Calculated properties

We ran rVV10 on nitrogen oxychloride (Pnma, #62) (2 GPa) and found that its volume per atom is 16.1 Å^3/atom.

We ran r2SCAN+rVV10 on ZrTi2Pt2NiGe3 (P1) (P1 order with 56% unlike pairs) (remark: doubtful) and found that its me* is 1.31 m_0.

We ran DFT-LDA on AsLa2Se (Pmmn, #59) and found that its near-Fermi-level density of states (DOS, window half-width ≈ 0.4 eV) is 0.451 states/eV per atom.

We ran HSE12s on BrCl5Cs2Mn (I4mm, #107) (up-up-down magnetic order) and found that its net spin moment is 0.11 Bohr magnetons per atom.

When MoNb2Ni (Fm-3m, #225) is calculated with DFT (PBEsol), the lowest q = 0 optical phonon frequency ν_opt (minus sign if imaginary) is 159.4 cm⁻¹.

We ran DFT-LDA on Li3BiSe4 (Cmmm) (remark: doubtful: it includes the strain energy of another functional's geometry) and found that its ΔHf is -0.75 eV per atom.

We ran WC on GeORb (I4/mmm, #139) and found that its near-Fermi-level density of states (DOS, window half-width ≈ 0.2 eV) is 0.187 states/eV per atom.

When HgNa2S2SnTe2 (Fmm2, #42) (uniaxially strained by +1% along [001]) is calculated with r2SCAN meta-GGA, the calculated E_gap is 0.22 eV.

We ran r2SCAN+D3(BJ) on ordered Ga0.75Al0.25Te0.25Se0.75 (P3m1, #156) ((0001) in-plane biaxial strain of +1%) and found that its E(ε) − E(0) is 1.775 meV atom⁻¹ and its ⟨σ∥⟩ (tension positive) is 1.100 GPa.

When 4H-GeC (P63mc) (-3% uniaxial strain along [0001]) is calculated with r2SCAN+D3(BJ)-ATM, the me* is 0.34 m_0.

When Cu3Ge4O12Sr (Im-3, #204) is calculated with MACE-MPA-0 (machine-learned potential), the vL (polycrystal) is 7.130 km s⁻¹, the shear sound speed (polycrystalline) is 4.091 km s⁻¹ and the ΘD (elastic) is 626.8 K.

We ran PET-OMat-S (machine-learned potential) on Cu5NiRu2 (P3m1, #156) and found that its ΔHf is 0.15 eV per atom.

When Ag3AsO3 (R3c) (-0.75% biaxial strain in the (0001) plane) is calculated with HSE06 hybrid DFT, the calculated E_gap is 2.85 eV.

When ordered In0.5Al0.5Ni (P4/mmm, #123) is calculated with r2SCAN+rVV10, the ΔHf is -0.39 eV per atom.

We ran PET-OMat-S (machine-learned potential) on Pb3Hg2SSe4 (R3m) and found that its volume per atom is 27.3 Å^3/atom.

When Co2In2Pd3 (C2/m, #12) ((100) in-plane biaxial strain of -3%) is calculated with PBEsol+SOC (remark: doubtful: the average over energy may be far from the value at the Fermi level itself, and can even change the other way), the near-Fermi-level density of states (DOS, window half-width ≈ 0.2 eV) is 0.838 states/eV per atom.